Simulation summary

| Formula | System | Functional | Remark | Height above the mid-plane of the sheet [Å] |
|---|---|---|---|---|
| single Ag atom on freestanding 1T-TiS2 monolayer with one S vacancy in the top S layer | where it lands from above | r²SCAN+rVV10 | this method missed its lab check | 1.72 |